DFT results

RhAs (space group Pnma), (011) surface
functional: GGA-PBEsol
WF: 4.8 eV

(213)-oriented CoBe₃ surface (space group I4/mmm, tetragonal)
functional: r2SCAN meta-GGA
WF: 4.6 eV

(100)-oriented Rh₆CuIn₅ surface (space group Cmmm, orthorhombic)
functional: r2SCAN meta-GGA
WF: 4.6 eV

(103)-oriented DyPt₂Ge₂ surface (space group I4/mmm, tetragonal)
functional: r2SCAN meta-GGA
WF: 4.3 eV

(102)-oriented BiSc₂O₂ surface (space group I4/mmm, tetragonal)
functional: GGA-PBEsol
WF: 3.7 eV

(010)-oriented Hf₃BN₂ surface (space group Cmcm, orthorhombic)
functional: GGA-PBEsol
WF: 2.1 eV

(101̄0)-oriented Ti₄GeN₃ surface (space group P6₃/mmc, hexagonal)
functional: r2SCAN+rVV10
WF: 3.2 eV

(011)-oriented SrMg₉Ag₃ surface (space group C2/m, monoclinic)
functional: r2SCAN meta-GGA
WF: 3.7 eV

ScCoGe (space group Pnma), (101) surface
functional: r2SCAN meta-GGA
WF: 3.5 eV

(101̄2)-oriented BaMg₂ surface (space group P6₃/mmc, hexagonal)
functional: r2SCAN+rVV10
WF: 2.6 eV

SrAu5 (space group P6/mmm), (20-21) surface
functional: r2SCAN meta-GGA
WF: 3.9 eV

(210)-oriented rock salt InAs surface (space group Fm3̄m, cubic)
functional: r2SCAN meta-GGA
WF: 4.6 eV
experiment: InAs (F-43m): work function = 4.55 eV (300 K, photoelectric emission)